Relaxed structures from a DFT study of these cases:
- bulk wurtzite AlN; stress-free
- bulk hcp Ru; stress-free
- a shorted capacitor of wurtzite AlN (0001) between Ru(0001) electrodes; 8 cation planes thick, hcp Ru strained to fit the film, abrupt single-domain model

They can include metastable forms, forms that only their symmetry keeps from distorting, and reference structures, such as a clean host or a free molecule. Many lattices were held, and may come from another functional. Learned potentials proposed many of the starting structures, and made any amorphous part.

A periodic stack of film and electrode (24 Al, 1 H, 24 N and 24 Ru atoms), relaxed in r2SCAN+rVV10 with its third lattice vector free:
73
Lattice="0 5.3705 0 -4.651 2.6853 0 -2.0837 -1.8246 33.1572" pbc="T T T"
N -4.598 2.512 1.879
N -1.493 2.503 1.872
N -3.028 5.188 1.881
Al -1.49 0.717 2.473
Al -3.042 3.401 2.464
Al -4.587 6.086 2.454
N -1.488 0.717 4.364
N -3.039 3.399 4.359
N -4.59 6.085 4.353
Al -4.589 2.504 4.947
Al -1.488 2.507 4.949
Al -3.04 5.191 4.946
N -4.588 2.504 6.843
N -1.487 2.506 6.844
N -3.038 5.19 6.842
Al -1.487 0.714 7.432
Al -3.038 3.4 7.433
Al -4.587 6.085 7.434
N -1.486 0.713 9.327
N -3.036 3.399 9.328
N -4.586 6.084 9.329
Al -4.587 2.504 9.916
Al -1.486 2.504 9.916
Al -3.036 5.189 9.917
N -4.587 2.503 11.811
N -1.486 2.503 11.812
N -3.037 5.187 11.813
Al -1.486 0.712 12.4
Al -3.037 3.397 12.402
Al -4.587 6.084 12.4
N -1.487 0.71 14.295
N -3.036 3.394 14.299
N -4.587 6.084 14.297
Al -4.59 2.504 14.891
Al -1.482 2.499 14.886
Al -3.038 5.186 14.885
N -4.59 2.512 16.792
N -1.474 2.494 16.783
N -3.045 5.181 16.779
Al -1.515 0.706 17.42
Al -3.018 3.379 17.402
Al -4.578 6.101 17.411
H -4.484 4.215 18.979
Ru -2.946 1.517 19.917
Ru -5.321 2.83 19.94
Ru -2.915 4.177 19.943
Ru -5.28 5.579 19.947
Ru -1.401 -1.173 22.048
Ru -3.738 0.187 22.028
Ru -1.414 1.498 22.037
Ru -3.709 2.86 22.034
Ru -5.267 2.856 24.144
Ru -2.949 4.208 24.15
Ru -5.278 5.538 24.145
Ru -2.951 1.514 24.151
Ru -3.727 0.175 26.32
Ru -6.045 1.519 26.32
Ru -3.728 2.857 26.322
Ru -6.042 4.205 26.317
Ru -2.921 4.195 28.445
Ru -2.961 1.511 28.451
Ru -5.278 2.877 28.458
Ru -5.278 5.537 28.458
Ru -3.719 0.072 30.468
Ru -5.913 1.535 30.513
Ru -3.707 2.927 30.488
Ru -6.165 4.226 30.526
N -3.581 4.263 32.506
N -5.14 1.578 32.571
N -6.651 4.264 32.629
Al -3.572 0.688 33.136
Al -5.121 3.368 33.136
Al -6.678 6.054 33.135

A periodic stack of film and electrode (24 Al, 1 H, 24 N and 24 Ru atoms), relaxed in r2SCAN+rVV10 with its third lattice vector free:
73
Lattice="0 5.3705 0 -4.651 2.6853 0 -0.0005 -2.5386 33.1728" pbc="T T T"
N -4.606 2.686 1.885
N -1.504 2.675 1.883
N -3.063 5.367 1.882
Al -1.509 0.889 2.471
Al -3.054 3.575 2.468
Al -4.609 6.263 2.469
N -1.507 0.889 4.365
N -3.055 3.575 4.364
N -4.607 6.262 4.365
Al -4.607 2.681 4.953
Al -1.506 2.68 4.954
Al -3.057 5.366 4.953
N -4.604 2.679 6.849
N -1.503 2.679 6.849
N -3.054 5.364 6.849
Al -1.503 0.889 7.439
Al -3.053 3.574 7.439
Al -4.603 6.26 7.439
N -1.502 0.887 9.334
N -3.052 3.572 9.334
N -4.602 6.258 9.334
Al -4.602 2.677 9.923
Al -1.502 2.677 9.922
Al -3.052 5.362 9.923
N -4.602 2.675 11.818
N -1.502 2.675 11.817
N -3.053 5.36 11.818
Al -1.502 0.885 12.406
Al -3.051 3.57 12.407
Al -4.604 6.255 12.408
N -1.503 0.883 14.301
N -3.051 3.568 14.303
N -4.606 6.254 14.305
Al -4.602 2.675 14.893
Al -1.504 2.669 14.898
Al -3.054 5.36 14.892
N -4.601 2.676 16.788
N -1.507 2.663 16.801
N -3.06 5.361 16.786
Al -1.505 0.859 17.423
Al -3.043 3.577 17.422
Al -4.619 6.262 17.417
Ru -1.552 1.942 19.908
Ru -3.884 3.288 19.925
Ru -1.561 4.64 19.889
Ru -3.906 5.969 19.931
Ru -0.018 -0.753 21.997
Ru -2.321 0.607 21.994
Ru -0.008 1.946 22.007
Ru -2.353 3.3 22.004
Ru -1.56 -0.737 24.122
Ru -3.876 0.606 24.12
Ru -1.561 1.953 24.11
Ru -3.889 3.283 24.122
Ru -0.005 -0.735 26.293
Ru -2.332 0.614 26.286
Ru -0.008 1.947 26.285
Ru -2.326 3.29 26.287
Ru -1.562 -0.707 28.423
Ru -3.907 0.593 28.424
Ru -1.556 1.944 28.399
Ru -3.85 3.288 28.426
Ru -0.002 -0.719 30.442
Ru -2.442 0.74 30.5
Ru -0.064 1.796 30.5
Ru -2.149 3.309 30.495
H -3.091 4.624 31.137
N -3.039 1.045 32.607
N -4.628 3.738 32.598
N -1.511 3.704 32.59
Al -4.606 0.148 33.16
Al -1.508 0.138 33.156
Al -3.064 2.831 33.155
